Q: What does LAK give for WTi₃Se₂Te₆ (P3m1, #156)?
A: The theoretical energy gap is 0.00 eV.

Q: What does PET-OMat-S (machine-learned potential) give for GaCo₆InN₂ (P4/mmm, #123)?
A: The lowest optical phonon frequency at Γ (imaginary shown as negative) is 70.35 1/cm.

Task: estimate the GFN1-xTB (tight binding) result for GeC₅ (P3m1, #156) (biaxially strained by -1.2% in the (0001) plane).
Answer: conduction-band effective mass 0.79 m_e

Task: estimate the PBEsol result for FeCoNi (P3m1, #156) (-1% axial strain in the [0001] direction).
Answer: density of electronic states g(E) within roughly 0.2 eV on either side of the Fermi level 1.281 states/eV per atom, average electron speed at the Fermi level 2.367 10⁵ m/s, spin polarization P close to the Fermi level -60.94 %, highest spin magnetic moment among all atomic sites 2.339 μ_B, strain energy 1.362 meV/atom and stress along the uniaxial loading direction (positive for tension) -3.380 GPa

Task: estimate the HSE06 result for a sheet of V2MoO8.
Answer: theoretical energy gap 2.52 eV

Q: What does WC give for CaCuOS (Cmcm, #63)?
A: The cell volume per atom is 14.9 Å3/atom.

Task: estimate the PBEsol result for Ga₅Al₂P₂As₅ (R3m, #160).
Answer: cell volume per atom 22.0 Å3/atom

Task: estimate the r2SCAN result for FePdSi₄ (R-3m, #166) (biaxially strained by -1.5% in the (0001) plane).
Answer: density of electronic states g(E) within roughly 0.2 eV on either side of the Fermi level 0.279 states/eV per atom, strain energy 6.559 meV/atom and ⟨σ∥⟩ (tension positive) -5.083 GPa